crystal  space group  case  functional  distance from F to Al (the 2 nearest Al) [Å]  stretching force constant between F and Al (the 2 nearest Al) [eV/Å²]  distance from F to Al (the 3rd to 4th nearest Al) [Å]  stretching force constant between F and Al (the 3rd to 4th nearest Al) [eV/Å²]  distance from F to As (the nearest As) [Å]  stretching force constant between F and As (the nearest As) [eV/Å²]
zinc-blende AlAs  F-43m  interstitial F, charge -1  HSE06  1.97  1.0  2.62  -1.0  2.78  3.2